Computed values

* Hf2Nb2CN2 (Imm2): PET-OMat-S (machine-learned potential) shear modulus (Hill average) 128.3 GPa, Young's modulus (Hill average) 324.1 GPa, Poisson's ratio (Hill average) 0.263, longitudinal speed of sound in a polycrystal 6.130 km/s, transverse speed of sound in a polycrystal 3.475 km/s, elastic Debye temperature 489.1 K
* InAgCu₂Sn₈ (No. 139): MACE-MPA-0 (machine-learned potential) shear modulus (Hill average) 5.01 GPa, Young's modulus (Hill average) 14.54 GPa, elastic constant C11 71.26 GPa, elastic constant C12 42.73 GPa, elastic constant C13 41.39 GPa, elastic constant C33 61.87 GPa
* Cu2InGaTe4 (I-42m): PET-OMat-S (machine-learned potential) shear modulus (Hill average) 20.19 GPa, Young's modulus (Hill average) 52.75 GPa, elastic constant C11 62.90 GPa, elastic constant C12 37.04 GPa, elastic constant C13 37.27 GPa, elastic constant C33 59.63 GPa
* Co2Pd5Pt (I4/mmm): EAM (force field) shear modulus (Hill average) 68.22 GPa, Young's modulus (Hill average) 184.9 GPa, highest zone-centre vibration of the computed cell 247.7 cm⁻¹, Poisson's ratio (Hill average) 0.355, longitudinal speed of sound in a polycrystal 4.899 km/s, transverse speed of sound in a polycrystal 2.321 km/s